Computed values

compound, case, functional, remark, result
free pair of neutral phosphorus and nickel atoms, "lowest-energy electronic solution found, vs. two non-interacting atoms", scalar-relativistic CCSD(T), not checked against measurements, interaction energy (1.1 Å apart) 31.51 eV; interaction energy (1.2 Å apart) 19.02 eV; interaction energy (1.3 Å apart) 11.11 eV; interaction energy (1.4 Å apart) 5.793 eV; interaction energy (1.6 Å apart) 0.147 eV; interaction energy (1.8 Å apart) -1.803 eV
surface reaction NH2(a) → NH(a) + H(a) on Ir(111) at a pre-existing NH coverage of 7.8 nm⁻², slab area 1.03 × 10⁻¹⁴ cm² per cell, r2SCAN+rVV10//rev-vdW-DF2, "the same calculation in rev-vdW-DF2 missed its lab check on clean surfaces' barriers; the barrier may be far too high, as the path may not begin at the reactant's lowest pose; the layer rearranges into a higher form than its reference, and a lower one may exist; the barrier may be too low, as DFT didn't follow the whole path", "activation barrier from the adsorbed reactant 1.73 eV; reverse activation barrier from the separately adsorbed products 1.57 eV; energy of the transition state less that on the clean surface, both relative to the gas 1.39 eV"
free pair of neutral technetium and tungsten atoms, "lowest-energy electronic solution found, head-on encounter, energy as E_CM", scalar-relativistic MP2, "not checked against measurements; lacks spin-orbit coupling, which matters here; far from CCSD(T), as second order isn't enough", distance of closest approach (at 1 eV) 1.547 Å; distance of closest approach (at 3 eV) 1.528 Å; distance of closest approach (at 10 eV) 1.463 Å; distance of closest approach (at 30 eV) 1.334 Å
OH-terminated amorphous TiO2 (4.1 OH nm⁻²), "reaction HfCl4 → HfCl3* + Cl*, 1.46 nm² of surface per supercell", rev-vdW-DF2//r2SCAN+rVV10, not checked against measurements; one patch of a glass that a learned potential made; other bonds change too, reaction energy (from the separated reactants to the adsorbed products) -1.35 eV
amorphous In-Ga-Zn oxide (In:Ga:Zn = 1:2:1), "O atom (bonded to 1 In, 2 Ga and 1 Zn; 3.02 Å from the defect) at interstitial H (charge -1; as a hydroxyl; nearest metals Zn at 2.4 Å, Ga at 2.5 Å, Zn at 2.6 Å, Ga at 2.7 Å and Zn at 2.7 Å)", LAK on r2SCAN geometries, "such values missed their lab check; a learned potential made the glass; it may ionize in a larger cell; metals trap two of the electrons, and in HSE06 such forms are almost never as stable as charge +1", quadrupole coupling C_Q of ¹⁷O -0.41 MHz
Si dangling bond (back-bonded to two Ge and one O) near the HfO2/SiO2/Si0.75Ge0.25(001) interface with Si0.75Ge0.25 strained to Si, "0.4 Å into the Si0.75Ge0.25 from interface 4, the lower (001) face of Si0.75Ge0.25 against SiO2, total charge 0, reaction: among the atoms of Si-H + HCl, a step that breaks Si-H, O-H and Hf-Cl and forms Si-Cl and H-H", r2SCAN+rVV10 + transition-state theory with a kT/h prefactor, one path at one site in one model; a more direct path may be much lower; not checked against measurements, log10 of the zero-point-corrected forward rate per second (at 125 °C) -11.1; log10 of the zero-point-corrected forward rate per second (at 400 °C) -1.1
amorphous indium-zinc oxide (2:1 In:Zn), "O atom (neighbours Zn at 1.98 Å (which has 4 O), In at 2.08 Å (4 O), In at 2.11 Å (6 O), In at 2.57 Å (5 O); 2.68 Å from the defect) at an O vacancy holding two H (charge +1; as two H on metals; the missing O was bonded to 2 In and 2 Zn; nearest metals Zn at 2.1 Å, In at 2.3 Å, In at 2.5 Å, In at 3.0 Å and Zn at 3.3 Å)", HSE06 on r2SCAN geometries, a learned potential made the glass; the structure isn't a minimum in HSE06; this form is never the stable one in HSE06, net s spin on the atom (in its PAW sphere) 0.001 electrons; net p spin on the atom (in its PAW sphere) 0.078 electrons
reaction OH* → H* + O* on Si-terminated tetragonal MoSi2(112) precovered with 14.5 O per nm², slab area 1.24 × 10⁻¹⁴ cm² per cell, RPBE//rev-vdW-DF2, "the surface itself rearranges; the layer rearranges into a lower form than its reference; the layer has a lower arrangement that the search missed; counts from the reactant's rearranged layer; the top may be too high, as its layer is in a higher form than the reactant's; may include a further rebuilding of the surface", activation barrier from the adsorbed reactant 1.42 eV